First-principles data

- α-cristobalite SiO2(101) with 4.9 single silanols per nm², band of the bend of OH bonded to Si and Zn (one mode per cell) at the reacting site before the step Zn-O-H* + HfCl4 → Zn-O-HfCl3* + HCl (earlier: ZnMe2 binds at O-H and loses Me as CH4, then H2O replaces the grafted group's Me with OH, releasing CH4), 1.6 nm² cell: r²SCAN+rVV10 (remark: such values missed their lab check in r2SCAN+rVV10) ν̃_harm 1010 1/cm, harmonic frequency with H replaced by D 784 1/cm